| Formula | Space group | Theory | Atomic volume [Å³/atom] |
|---|---|---|---|
| GaInSe3 | Cc | r2SCAN+rVV10 | 26.8 |
| CsMgPdF5 | Pnma | r2SCAN+rVV10 | 15.7 |
| W2TlRbO8 | P-3m1 | hybrid DFT (HSE06) | 20.1 |
| VCoKO4 | I-4 | DFT-PBE | 17.7 |
| GaZnVTi | F-43m | DFT (r2SCAN) | 15.3 |
| FeLi3O4 | C2/m | r2SCAN+U | 8.1 |
| ScYLi6O6 | R3 | DFT (r2SCAN) | 10.2 |
| Rb2CuF4 | I4/mmm | DFT (r2SCAN) | 16.8 |
| Ba2Tb2(CN2)5 | Cmcm | r2SCAN+rVV10 | 18.6 |
| TiLaAsH | P4/nmm | DFT (r2SCAN) | 18.1 |
| GeS2Br6F6 | Pa-3 | r2SCAN+D4 | 28.1 |
| MgCoO2 | Fd-3m | r2SCAN+U | 9.5 |
| Bi2Ba2Te | Fmmm | DFT-PBE | 40.0 |
| Ho3Hg | Pnma | DFT (r2SCAN) | 28.9 |
| Tl2SiS3 | P-1 | DFT (r2SCAN) | 27.2 |
| Al4GaCo4Mn | R-3m | DFT (r2SCAN) | 11.9 |